At the PBEsol+DMFT level, Co8Fe4AlSi3 (Pm-3m) (-3% biaxial strain in the (001) plane) shows a largest persistent d-electron local moment in the paramagnet of 2.459 μB and a maximum equal-time d-shell moment of 2.686 μB.
At the PBEsol+DMFT level, V3FeAl2C2 (P3m1) shows a largest persistent d-electron local moment in the paramagnet of 0.781 μB, a maximum equal-time d-shell moment of 1.838 μB and a quasiparticle mass enhancement of 1.608.
According to PBEsol+DMFT, pyrochlore Y2Mo2O7 (pressure: 5 GPa) has a largest persistent d-electron local moment in the paramagnet of 1.638 μB, a maximum equal-time d-shell moment of 2.131 μB and a quasiparticle mass enhancement of 3.872.
According to PBEsol+DMFT, PtCo2Ge2 (P4/mbm) has a largest persistent d-electron local moment in the paramagnet of 0.200 μB, a maximum equal-time d-shell moment of 1.375 μB and a quasiparticle mass enhancement of 1.398.
At the PBEsol+DMFT level, ZrPdAg (I4mm) shows a largest persistent d-electron local moment in the paramagnet of 0.018 μB, a maximum equal-time d-shell moment of 0.776 μB and a quasiparticle mass enhancement of 1.005.
At the PBEsol+DMFT level, Mn2Pd4InAs (R-3m) shows a largest persistent d-electron local moment in the paramagnet of 4.034 μB and a maximum equal-time d-shell moment of 4.109 μB.
At the PBEsol+DMFT level, TiRuAs (P-62m) shows a largest persistent d-electron local moment in the paramagnet of 0.143 μB, a maximum equal-time d-shell moment of 1.597 μB and a quasiparticle mass enhancement of 1.184.
At the PBEsol+DMFT level, W3TiS8 (P-6m2) shows a largest persistent d-electron local moment in the paramagnet of 0.084 μB, a maximum equal-time d-shell moment of 1.480 μB and a quasiparticle mass enhancement of 1.065.